Simulation summary

W₅Ge₃ (I4/mcm), shear strain of +1.5% between the [100] and [001] directions
functional: r²SCAN
mean nearest-neighbour distance: 2.562 angstrom
min. Ge–1NN distance: 2.510 angstrom
longest Ge–X distance (X = first-shell neighbor): 2.861 angstrom

Nb₆Mn₇ (R3̄m)
functional: PET-OMat-S (machine-learned potential)
G_VRH: 54.46 GPa
Hill-averaged Young's modulus: 148.3 GPa
elastic stiffness c11: 250.6 GPa
elastic stiffness c12: 150.8 GPa
elastic stiffness c13: 138.2 GPa
elastic stiffness c33: 258.3 GPa

W₃VCrN₅ (R3m), at 4.5 GPa
functional: GGA-PBEsol
remark: not the ground state
average DOS within approximately ±0.2 eV of the Fermi level: 0.616 states/eV per atom
spin polarization around the Fermi energy: 13.88 %
largest single-site spin moment (m_max): 2.344 Bohr magnetons

TaWMoCo5 (Amm2)
functional: optB88-vdW
net magnetic moment μ: 0.11 μB per atom

RbAuF4 (P4/mmm)
functional: optB88-vdW
average DOS within approximately ±0.2 eV of the Fermi level: 0.162 states/eV per atom

NaBaLaBr6 (P3)
functional: r²SCAN
formation enthalpy: -2.39 eV/atom

Cr₂SbTe₆ (P3̄1m)
functional: GGA-PBEsol
volume: 26.6 Å³/atom

CuInSn (Fmm2)
functional: r²SCAN
average DOS within approximately ±0.4 eV of the Fermi level: 0.333 states/eV per atom
ΔE vs. P42/mmc order: 1.631 meV atom⁻¹

stannite Cu₂CdSnTe₄, +1.5% uniaxial deformation along [100]
functional: HSE
theoretical minimum direct band gap: 0.633 eV

Fe (Fm3̄m)
functional: MACE-MPA-0 (machine-learned potential)
G_VRH: 75.62 GPa
Hill-averaged Young's modulus: 162.4 GPa
elastic stiffness c11: 113.9 GPa
elastic stiffness c12: 38.35 GPa
elastic stiffness c44: 120.0 GPa
ν_VRH: 0.074
expt.: Fe (Im-3m): Young's modulus = 211.4 GPa (293 K, soft iron); Fe (α, Im-3m): shear modulus = 82 GPa (293 K); Fe (α, bcc, Im-3m): Poisson's ratio = 0.29

V11Co (Immm), -1.2% uniaxial strain along [001]
functional: HSE
average DOS within approximately ±0.4 eV of the Fermi level: 0.836 states/eV per atom
E_strain: 1.035 meV atom⁻¹
axial stress under uniaxial loading (tensile positive): -2.049 GPa

Ba₃NiO₄ (R3̄c), under biaxial strain of +1% in the (0001) plane
functional: GGA-PBEsol
largest single-site spin moment (m_max): 1.249 Bohr magnetons
E_strain: 1.686 meV atom⁻¹
half-trace of the in-plane stress tensor (compression negative): 1.637 GPa

CdSnO₂ (I4̄2d)
functional: r²SCAN
volume: 17.8 Å³/atom

PbHfN₂O₈ (P3̄)
functional: HSE06+BSE
E_b^exc of the direct-exciton ground state: 0.876 eV
energy of the lowest optically active exciton: 4.723 eV
refractive index at 589 nm including excitonic effects: 2.118

La2Rh4PtBi3 (P-4m2)
functional: r²SCAN
formation enthalpy: -0.59 eV/atom

ordered W₃Te₀.₅S₁.₅ (Amm2)
functional: rev-vdW-DF2
average DOS within approximately ±0.2 eV of the Fermi level: 0.699 states/eV per atom